DFT results

Q: What does r²SCAN give for Sr3Ag2Si4 [C2/m]?
A: The elastic constant C46 is -5.5 GPa.

Q: What does r²SCAN give for TaNb2W [P4/mmm]?
A: The 5d-projected local density of states at the Fermi level per eV per tantalum atom is 1.01, the 4d-projected local density of states at the Fermi level per eV per niobium atom is 0.90 and the 5d-projected local density of states at the Fermi level per eV per tungsten atom is 0.85.

Q: What does r²SCAN give for Ti2NbBi [P4/mmm]?
A: The Bi 6p orbital occupancy per atom is 3.6 and the occupied Bi 6p band centre relative to E_F is -3.77 eV.

Task: estimate the r2SCAN+U result for AlVW2O8 [P2/c].
Answer: effective mass of electrons along the crystallographic b axis 3.0 m0, electron mass in a direction 22° away from the perpendicular to the b–c plane 5.0 m0 and m_e* (2° from [10−1]) 14 m0